Computed values

| formula | symmetry | system | theory | result |
|---|---|---|---|---|
| RbTbS2 | R-3m | - | r²SCAN+rVV10 | mean phonon frequency (Rb) 85 cm-1; mean phonon frequency (Tb) 108 cm-1; mean phonon frequency (S) 221 cm-1 |
| sodalite-type Li₄Be₃(PO₄)₃Br | - | for T = 300 K | r2SCAN | frequency below which heat is carried (50%) 55 cm-1; frequency below which heat is carried (90%) 197 cm-1 |
| orthorhombic GdPS | Pnma | for T = 300 K | r2SCAN | frequency below which heat is carried (50%) 64 cm-1; frequency below which heat is carried (90%) 144 cm-1 |
| HgGa4P4Se | R3m | at 300 K | r2SCAN | median free path (heat carriers) 24 nm; median speed (heat carriers) 2.3 km/s; median lifetime (heat carriers) 11 ps |
| orthorhombic CsAlSiO₄ | Pna2₁ | - | r2SCAN | rms displacement along one axis at 0 K (Cs) 0.048 Å; rms displacement along one axis at 0 K (Al) 0.044 Å; rms displacement along one axis at 0 K (Si) 0.042 Å; rms displacement along one axis at 0 K (O) 0.064 Å |
| tetragonal Sr₂Cu₃O₄Br₂ | I4/mmm | - | r2SCAN | mean phonon frequency 238 cm-1; Debye temperature of the mean phonon frequency 456 K; widest phonon gap 0 cm-1; zero point energy 44.2 meV/atom; isochoric specific heat at 298 K 0.404 J/(g K) |
| monoclinic Sr₄BiO₇ | P2₁ | - | r2SCAN | mean on site force constant (Sr) 114 N/m; mean on site force constant (Bi) 482 N/m; mean on site force constant (O) 125 N/m |
| monoclinic CaZn₃O₄ | Cm | - | r2SCAN | elastic constant (C46) -3.2 GPa |
| monoclinic CrP₂O₈ | C2/c | - | HSE06 | electronic permittivity 3.58; refractive index 1.89; birefringence 0.251; reflectance below the gap 0.095; electronic polarisability 15.6 Å³ per formula unit |
| trigonal CdSb₂O₆ | P3̄1m | for T = 600 K | r2SCAN | lattice thermal conductivity 4.6 W/(m K); isotopically pure lattice thermal conductivity 4.6 W/(m K); lattice thermal conductivity in 100 nm grains 3.6 W/(m K); lattice thermal diffusivity 1.5 mm²/s; isochoric heat capacity 2.96 MJ/(m³ K); heat capacity weighted anharmonic linewidth percent of frequency 2.4 |
| c-hafnium dioxide | - | valence-band holes | r²SCAN+SOC | highest power factor over relaxation time (300 K) 27 ×10¹⁰ W/(m K² s); highest power factor over relaxation time (600 K) 78 ×10¹⁰ W/(m K² s); highest power factor over relaxation time (900 K) 130 ×10¹⁰ W/(m K² s) |
| orthorhombic Cu₂MoO₄ | Fddd | - | r²SCAN+SOC | undoped conductivity over relaxation time (a, 900 K) 0.00054 ×10¹⁸ per Ω m s; undoped conductivity over relaxation time (b, 900 K) 0.00055 ×10¹⁸ per Ω m s; undoped conductivity over relaxation time (c, 900 K) 0.00063 ×10¹⁸ per Ω m s |